DFT results

Compound; System; Method; Remark; Defect level (0/-1) above Ev with -2% biaxial strain in the (001) plane, in the energetically preferred orientation [eV]; Defect level (0/-1) above Ev with +2% biaxial strain in the (001) plane, in the energetically preferred orientation [eV]
zincblende GaP; Hf substituting for Ga, most stable geometry for each charge state; HSE06; "a charge isn't stable at this strain; not checked against measurements"; 2.090; 2.047